{"compound": "Hf3Si3N8", "space_group": "R3", "method": "revPBE", "hole effective mass m_h* harmonically averaged over directions [m₀]": 1.530}
{"compound": "YScN2", "space_group": "C2/m", "method": "PET-MAD-S 1.6 (machine-learned potential)", "volume [A^3/atom]": 13.1}